Task: estimate the HSE06 (partly with r²SCAN force constants) + T-matrix and Boltzmann transport result for hafnium at the zinc position (HfZn) in GaInO4Zn in R3m (ordered cell, q = +2, no phonon-electron scattering, n_def = 1e20 cm⁻³, isotropic average) (remark: the same calculation in r2SCAN missed its lab check on dopants that give free carriers; the defect's scattering is probably a little low; the real, disordered material conducts heat much less well).
Answer: κ_L (300 K, defect IFC perturbation only) 22.9 W/(m·K)